Computed values

r2SCAN meta-GGA gives a neutral Fe vacancy in Fe6Ga (R-3m) a change in net magnetic moment per vacancy of -1.91 μ_B. r²SCAN+rVV10 gives Sn2(BF4)F3 (P21/c) a bulk modulus of 19 GPa. HSE06 with spin-orbit coupling where it matters, averaged at 300 K, over all directions predicts that CdGaSbTe (Pmn2₁, orthorhombic) (carriers: holes) has an average effective mass of holes with the HSE06 hybrid functional of 0.28 m_e. SCAN predicts that SrHfO₃ (Pnma, orthorhombic) has an E_form of -3.64 eV per atom. In the lab, it shows a formation enthalpy of -426.26 kcal/mol (298 K). r²SCAN+rVV10 gives a (010)-oriented TaV₂C surface (Cmcm, orthorhombic) a surface energy of 3.15 J/m². r²SCAN+rVV10 predicts that Pb₂PtO₄ (Pbam, orthorhombic) has an E_form of -1.05 eV per atom. the study of a defect (r²SCAN+rVV10, against HSE06's band edges) gives Se_I in AcH₂I (P-3m1, trigonal) a defect formation enthalpy at mid-gap EF under the growth conditions most favourable to the defect of 2.69 eV. r2SCAN meta-GGA predicts that AgIn₃P₂Te₂ (Cm, monoclinic) has a total magnetic moment per atom of 0.00 μB/atom. r2SCAN meta-GGA gives LiAcN (P4/nmm, tetragonal) a V/N of 21.2 Å3/atom. r²SCAN+rVV10, without spin-orbit coupling, over all directions predicts that MgCdSe₂ (Pna2₁, orthorhombic) has a me* of 0.19 m_e. r2SCAN meta-GGA gives Ag₄CuIr₃(SO₄)₈ (P-1, triclinic) an E_form of -1.10 eV per atom. r²SCAN, against HSE06's band edges predicts that Znᵢ in Al₂SnO₄ (Ama2, orthorhombic) has a depth of the donor charge transition level from the CBM of 1.81 eV, a defect acceptor level above the valence band edge of 3.97 eV and a trap depth of the deepest defect level, relative to the nearest band edge of 1.81 eV. r2SCAN meta-GGA predicts that a (10-11)-oriented Sn₁₆TeS₃₁ surface (R3m, rhombohedral) has a surface energy of 0.37 J/m². RPBE gives a (10-11)-oriented Er₂Cu₁₁Ga₆ surface (R-3m, rhombohedral) (remark: on (10−11), next to Er and Ga) a dissociative adsorption barrier of gas-phase H₂ (RPBE) of 0.43 eV, an activation barrier Ea for H₂(ads) dissociation calculated with the RPBE functional of 0.51 eV, a RPBE energy of the H₂ dissociation transition state relative to the gas-phase molecule and clean surface of 0.43 eV and a dissociative chemisorption energy of H₂ with fragments on neighbouring sites at the RPBE level of 0.03 eV. the study of doping limits (r²SCAN+rVV10, against HSE06's band edges) gives KAs₄O₆(N₃) (P6/mmm, hexagonal) a p-type doping limit relative to the valence band maximum of 2.55 eV. r²SCAN+U predicts that Na4CoO3 (Cc) has a ρ of 2.85 g/cm3 and an energy relative to competing phases of 0 meV/atom.